DFT results

At the LAK on r2SCAN geometries level, an O atom (bonded to 1 In, 1 Ga and 2 Zn; 3.30 Å from the defect) at an O vacancy (charge +2; the missing O was bonded to 3 In and 1 Ga; nearest metals In at 2.2 Å, Ga at 2.4 Å, In at 2.4 Å, In at 2.6 Å and Ga at 3.4 Å) in a-InGaZnO4 (remark: such values missed their lab check; a learned potential made the glass) shows a C_Q(¹⁷O) of -3.19 MHz.

According to PBEsol on r2SCAN+rVV10 geometries, rutile TiO2 with 2 Ti replaced by Y and 1 oxygen vacancy in a supercell of 8 formula units (-2% biaxially strained (110) film, most favorable arrangement found, P1 structure, a ≤ b in the ideal rutile setting) (remark: not checked against measurements; for one orientation of the dopants) has a mean Born dynamical charge of titanium in the a direction of 5.07 e, a mean Born charge of titanium in the b direction of 5.07 e, an average c-axis Born charge of titanium of 5.82 e, a mean Born dynamical charge of yttrium in the a direction of 3.98 e, a mean Born charge of yttrium in the b direction of 4.00 e and an average c-axis Born charge of yttrium of 4.71 e.